rhombohedral PbMnSe₂O₈ [No. 155] by HSE06 => calculated least direct gap 4.53 eV, calculated band gap with spin-orbit coupling 3.92 eV
orthorhombic CoCrGe [No. 62] by r2SCAN => mean electron mass 3.70 m_e
rhombohedral Nd₇AsBr₁₂ [No. 148] by r²SCAN+rVV10 (remark: 4f levels left out) => calculated band gap 0.00 eV
Zr2Ti3Ir [P63/mmc] by r2SCAN => quadrupole coupling size (Ti) 8.84 MHz, highest NQR line (Ti) 1.88 MHz
monoclinic CrMnLi₂Se₄ [No. 10] by HSE06 => calculated band gap 0.00 eV
monoclinic CsHSeO₄ [No. 14] by r2SCAN => electrons per atom (filled shells, O 2p) 4.9, band centre from the valence band top (filled shells, O 2p) -1.96 eV
tetragonal Ru₂TaCa [No. 123] by r2SCAN => colour CIELAB (L*) 75, colour CIELAB (a*) -2, colour CIELAB (b*) -3, colour CIELAB (C*) 4
post-perovskite MgSiO₃ by r2SCAN => electron mass (along a) 0.32 m_e, electron mass (along c) 0.44 m_e, electron mass (along b) 0.48 m_e
monoclinic ScBiO₃ [No. 14] by r²SCAN shifted to the HSE06 gap => refractive index at 589 nm (at 5° from c) 2.29, refractive index at 589 nm (along b) 2.32, refractive index at 589 nm (nearly perpendicular to the bc plane) 2.36
C2H8MnN10 [P21] by HSE06 => calculated band gap 4.22 eV
cubic CrPS [No. 198] by r2SCAN => mean spins with what they induce (Cr) 3 μB
rhombohedral Ni₃MnCr₂P₆O₂₄ [No. 146] by r²SCAN+U => site moments (Mn) 2.52 μB
monoclinic MgSrF₄ [No. 4] by HSE06 => calculated band gap 9.09 eV
monoclinic AlNaGe₂O₆ [No. 15] by r2SCAN => distance to the next valence band 0.00 eV
rhombohedral Ga₃O₃N [No. 166] by r2SCAN => energy above hull 49 meV/atom, cohesive energy 4.75 eV/atom, density 6.28 g/cm³
monoclinic Pd₈Fe₂As [No. 12] by r2SCAN => volume 14.7 Å³/atom